First-principles data

At the HSE06 hybrid DFT level, Pd hopping between interstitial positions in hexagonal La2O3 (path: the lowest for long-range travel within one plane, charge +2) (remark: a rival form or path lies close; not checked against measurements) shows a migration volume (positive if pressure raises the barrier) of 7.0 Å³, a strain derivative of the migration barrier for biaxial strain in the (001) plane (tensile positive) of 63 meV/%, a smallest signed change in migration barrier per unit tensile strain over all orientations, uniaxial stress along [100] of -20 meV/% and a largest (most positive) strain coefficient of the migration energy among orientations, under uniaxial tension along [100] of 49 meV/%. According to ωB97X-D3(BJ), the product complex for the gas-phase ligand-exchange reaction NiCl2 + In(CH3)3 → Ni(CH3)Cl + In(CH3)2Cl (triplet state) has a distance between the In and Cl atoms that become bonded in the reaction of 2.56 Å and a Mayer bond order of the In–Cl bond formed in the reaction of 0.42. At the HSE06 hybrid DFT level, Zn replacing Al paired with Zn replacing Al (Zn_Al–Zn_Al) in sapphire (Al2O3) (charge 0, spin 1, about Ci symmetry, nucleus: O with 3 Al at 1.83 to 1.94 Å and 1 Zn at 1.91 Å, 3.01 Å from the atom with the most spin, mean of 2 alike) (remark: HSE06, which gave the structure, may spread the hole too far) shows a ¹⁷O principal hyperfine coupling constant (smallest in magnitude) of 0.06 MHz, an intermediate-magnitude principal value of the ¹⁷O hyperfine tensor of 0.17 MHz, an oxygen-17 hyperfine interaction tensor eigenvalue farthest from zero of -11.1 MHz and a core-polarization contribution to the ¹⁷O isotropic hyperfine coupling constant of 2.99 MHz. At the binary-encounter-Bethe (BEB) theory on G0W0 levels//ωB97X-D3(BJ) level, gaseous HfCl(NMe2)2 (name: chlorobis(dimethylamido)hafnium) (remark: not checked against measurements) shows a total electron-impact ionization cross section at 8 eV of 0.453 Å², a total electron-impact ionization cross section at 10 eV of 1.29 Å², a total electron-impact ionization cross section at 12 eV of 2.52 Å², a total electron-impact ionization cross section at 15 eV of 5.46 Å², a total electron-impact ionization cross section at 20 eV of 11.2 Å² and a total electron-impact ionization cross section at 30 eV of 19.0 Å².